Ca₂RhN₂ (calcium rhodium nitride) (I4/mmm), (001) face, 6.1-Å-thick slab by r²SCAN -> mean nearest-neighbour (NN) spacing 2.126 angstrom, z_max − z_min of the slab's atomic positions 3.740 angstrom, minimum distance between any two atoms 1.855 angstrom
Pt (Fm-3m), (111) surface, 9.0 Å film by r²SCAN -> mean nearest-neighbour (NN) spacing 2.778 angstrom, z_max − z_min of the slab's atomic positions 6.831 angstrom, minimum distance between any two atoms 2.770 angstrom
La₂PdCuGe₂ (lanthanum palladium copper germanide) (P6̄m2), (112̄0) face, 8.6-Å-thick slab by r²SCAN -> mean nearest-neighbour (NN) spacing 2.656 angstrom, z_max − z_min of the slab's atomic positions 6.920 angstrom, minimum distance between any two atoms 2.387 angstrom
PuOsB4 (Cmmm), (010) surface, 9.4 Å film by PBEsol (remark: not the ground state) -> mean nearest-neighbour (NN) spacing 1.989 angstrom, z_max − z_min of the slab's atomic positions 8.398 angstrom, minimum distance between any two atoms 1.751 angstrom
Cs2LaAgI6 (P-3m1), (10-10) surface, 14.5 Å film by PBEsol -> mean nearest-neighbour (NN) spacing 3.209 angstrom, z_max − z_min of the slab's atomic positions 12.27 angstrom, minimum distance between any two atoms 2.915 angstrom
SrCa₄O₅ (strontium calcium oxide) (C2/m), (010) face, 6.8-Å-thick slab by HSE06 -> mean nearest-neighbour (NN) spacing 2.240 angstrom, z_max − z_min of the slab's atomic positions 5.330 angstrom, minimum distance between any two atoms 2.205 angstrom
TiIrCoGe (I-4m2), (100) surface, 5.8 Å film by r²SCAN -> mean nearest-neighbour (NN) spacing 2.399 angstrom, z_max − z_min of the slab's atomic positions 4.321 angstrom, minimum distance between any two atoms 2.203 angstrom
IrCo6Ni5 (Immm), (001) surface, 10.4 Å film by r²SCAN -> mean nearest-neighbour (NN) spacing 2.439 angstrom, z_max − z_min of the slab's atomic positions 8.668 angstrom, minimum distance between any two atoms 2.407 angstrom